Computed values

- Si$_2$P$_2$O [Cmc2$_1$]: PBE mean electronic relative permittivity 7.379
- zinc blende AgCl: r2SCAN mean electronic relative permittivity 3.512, long-wavelength refractive index (mean over directions) 1.874, birefringence (extraordinary less ordinary index) 0.000; vs experiment: AgCl (Fm-3m): refractive index 1.98 (approximate, over main infrared transmission range); AgCl (phase not stated): electronic permittivity 3.97 (at 5 K or lower)
- Y2Al3In3N8 [Cmm2]: PBE mean electronic relative permittivity 6.670
- SbTaO$_4$ [Pc]: PBEsol mean electronic relative permittivity 6.362, long-wavelength refractive index (mean over directions) 2.522; vs experiment: SbTaO4 (stibiotantalite, Pna21): refractive index 2.46 (single crystal, at 589 nm, greatest principal value)
- Na$_6$AgAuO$_2$ [Fm$\bar{3}$m]: PBEsol (remark: doubtful) mean electronic relative permittivity 8.104
- perovskite CsCaCl$_3$: PBEsol mean electronic relative permittivity 2.747, long-wavelength refractive index (mean over directions) 1.657, birefringence (extraordinary less ordinary index) 0.000; vs experiment: refractive index 1.603 (at 589 nm)
- Na$_4$MgTe$_2$BrCl [I4mm]: PBE (remark: doubtful) mean electronic relative permittivity 4.784
- HfZrGeSi$_3$N$_8$ [Pm]: r2SCAN+D3(BJ) mean electronic relative permittivity 5.319, long-wavelength refractive index (mean over directions) 2.306
- zinc blende BAs: PBE mean electronic relative permittivity 9.862, long-wavelength refractive index (mean over directions) 3.140, birefringence (extraordinary less ordinary index) 0.000; vs experiment: refractive index 3.04 (zincblende, at 908 nm)
- SiGe$_2$N$_4$ [Imma]: PBEsol mean electronic relative permittivity 6.270, long-wavelength refractive index (mean over directions) 2.504
- AsTaO4 [Pc]: PBEsol mean electronic relative permittivity 5.459, long-wavelength refractive index (mean over directions) 2.337
- TiNiSi [F$\bar{4}$3m]: PBE (remark: doubtful) mean electronic relative permittivity 21.29, long-wavelength refractive index (mean over directions) 4.614
- Na$_7$LiSe$_4$ [P$\bar{4}$3m]: PBE+D3 mean electronic relative permittivity 3.949, long-wavelength refractive index (mean over directions) 1.987, birefringence (extraordinary less ordinary index) 0.000
- Na$_2$BiSbO$_4$ [C2]: PBE (remark: doubtful) mean electronic relative permittivity 4.825, long-wavelength refractive index (mean over directions) 2.197
- Ca$_3$MgF$_8$ [Immm]: PBE mean electronic relative permittivity 2.073, long-wavelength refractive index (mean over directions) 1.440
- Sc$_2$AlIn$_3$N$_6$ [Cm]: r2SCAN mean electronic relative permittivity 6.223, long-wavelength refractive index (mean over directions) 2.494